{"compound": "Cu2In2S3Se", "space_group": "C2", "system": "neutral vacancy on the S sublattice (site 1 of 2), 32-atom simulation cell, with respect to the elemental phases", "method": "GGA-PBEsol", "energy of formation [eV]": 2.0}
{"compound": "MgZn2O3", "space_group": "P21", "system": "neutral Zn-on-Mg antisite defect, 24-atom simulation cell, with respect to the elemental phases", "method": "r²SCAN", "energy of formation [eV]": 2.5}
{"compound": "ordered Cd0.25Hg0.75Se", "space_group": "P-42m", "system": "neutral Cd interstitial, referenced to the elemental phases, 32 atoms per supercell, biaxial ε∥ = -0.5% in (001)", "method": "PET-MAD-S 1.6 (machine-learned potential)", "energy of formation [eV]": 0.6}
{"compound": "elemental silicon", "space_group": "P-3m1", "system": "neutral Si interstitial, 36-atom simulation cell, with respect to the elemental phases", "method": "PET-OMat-S (machine-learned potential)", "energy of formation [eV]": 3.1}